{"formula": "(11-20)-oriented HgK2Cs2Sb2 surface", "sg": "R-3m, #166", "case": "9.1 Å film", "xc": "HSE06 hybrid DFT", "calculated smallest valence-to-conduction band gap at the same k-point [eV]": 0.929}
{"formula": "Sn3CuBa2", "sg": "Fmmm, #69", "case": "neutral Cu-site vacancy, 24-atom cell, from the pure elements", "xc": "SOGGA", "remark": "doubtful: it includes the strain energy of another functional's geometry", "ΔEf [eV]": 0.42}
{"formula": "(010)-oriented PtCuSb surface", "sg": "Cmce, #64", "case": "12.0 Å film", "xc": "r²SCAN+D3(BJ)", "vacuum work function [eV]": 4.79}
{"formula": "(11-20)-oriented CuAg3Co2 surface", "sg": "P3m1, #156", "case": "4.0 Å film", "xc": "HSE06 hybrid DFT", "near-Fermi-level density of states (DOS, window half-width ≈ 0.2 eV) [states/eV per atom]": 0.201, "spin polarization near EF [%]": -8.10, "maximum atom-resolved spin moment [μ_B]": 2.251}
{"formula": "(111)-oriented Pt3Co surface", "sg": "Pm-3m, #221", "case": "8.8 Å film", "xc": "optB86b-vdW", "near-Fermi-level density of states (DOS, window half-width ≈ 0.2 eV) [states/eV per atom]": 1.564, "spin polarization near EF [%]": -47.90, "maximum atom-resolved spin moment [μ_B]": 1.996}
{"formula": "(001)-oriented holmium orthovanadate surface", "sg": "I4_1/a, #88", "case": "5.5 Å film", "xc": "r2SCAN meta-GGA", "ionisation energy [eV]": 7.40}
{"formula": "Zn4SSeTe2", "sg": "I-42m, #121", "xc": "PET-MAD-S 1.6 (machine-learned potential)", "enthalpy of formation [eV per atom]": -0.73}
{"formula": "W5MoNi2", "sg": "P-4m2", "xc": "HSE06 hybrid DFT", "mean atomic volume [A^3/atom]": 14.4}
{"formula": "zirconium dibromide", "sg": "R-3, #148", "xc": "r2SCAN meta-GGA", "unit cell dimension a [angstrom]": 13.67, "c-axis lattice parameter [angstrom]": 9.429, "mass density [g/cm^3]": 4.914, "mean NN distance [angstrom]": 2.685, "minimum atomic pair distance r_min [angstrom]": 2.665, "measured": "a = 13.577, c = 9.287 Å (Zr6I12 type, X-ray powder diffraction); ZrBr2 (phase not stated): density = 5 g/cm³"}
{"formula": "CuAuZr", "sg": "P-6m2, #187", "xc": "DFT (PBEsol)", "lowest zone-center optical phonon frequency (negative if imaginary) [cm-1]": 92.34}
{"formula": "TiCrAgS4", "sg": "P2, #3", "xc": "DFT-LDA", "calculated energy of the lowest unoccupied state relative to the highest occupied state [eV]": 0.000}
{"formula": "Pr2SOTe", "sg": "F222, #22", "xc": "DFT (PBEsol)", "mass density [g/cm^3]": 6.429, "mean NN distance [angstrom]": 2.730, "mean O–neighbor distance (4 nearest neighbors) [angstrom]": 2.526, "mean S–neighbor distance (4 nearest neighbors) [angstrom]": 2.526}
{"formula": "ordered TlCl0.6Br0.4", "sg": "C2/m, #12", "xc": "HSE06 hybrid DFT", "calculated largest energy gap near the Fermi level [eV]": 3.105, "calculated energy of the lowest unoccupied state relative to the highest occupied state [eV]": 3.105}
{"formula": "Ni5Ge", "sg": "Cmmm", "case": "(010) surface, 10.4 Å film", "xc": "DFT (PBEsol)", "mean NN distance [angstrom]": 2.427, "slab thickness d between the centres of the outermost atoms [angstrom]": 8.517, "minimum atomic pair distance r_min [angstrom]": 2.413}
{"formula": "SrBiAsO5", "sg": "P-1", "case": "N substituting for O (site 5 of 5), 1 in 30", "xc": "r2SCAN meta-GGA", "unit cell dimension a [angstrom]": 5.894, "b-axis length [angstrom]": 7.063, "c-axis lattice parameter [angstrom]": 7.109, "average nearest-neighbor distance at the doped site [angstrom]": 1.788, "relative variation of the volume per atom [%]": 0.568}
{"formula": "Pt3S2TeSe3", "case": "nanosheet", "xc": "PET-MAD-S 1.6 (machine-learned potential)", "enthalpy of formation [eV per atom]": -0.42}